At the HSE level, BaAl2TiO6 (space group R3) (R3 configuration, 33% heteroatomic pairs) shows an energy relative to the R-3 ordering with 67% unlike pairs of 65.91 meV/atom.

According to SCAN, Ag2TeCl6 (space group R3) (R3 configuration, 33% heteroatomic pairs) (remark: doubtful: it includes the strain energy of another functional's geometry) has an energy relative to the R-3 ordering with 67% unlike pairs of 44.05 meV/atom.